Simulation summary

We ran r²SCAN+rVV10 on Tl2PdSe2(110) surface (No. 55) (Tl termination above Se) and found that its workfunction is 3.70 eV.